Calculations on GaCdCuS3 [Cm] (in the CuCdAlS3 lattice) with HSE yield a calculated electronic band gap of 1.49 eV.

With RPA@r²SCAN, we obtain for C2V3Mo [P-3m1] a formation energy per atom of -0.41 eV/atom.

Calculations on CaRu2P2 [I4/mmm] (on the lattice of YbRu2P2) with r²SCAN yield a mean nearest-neighbour distance of 2.476 Å and a mean distance between the calcium site and the 16 closest atoms of 3.122 Å.

With GGA-PBEsol, we obtain for Ta4AuC2P [P-6m2] an intrinsic resistivity at 300 K of 28.4 uOhm cm.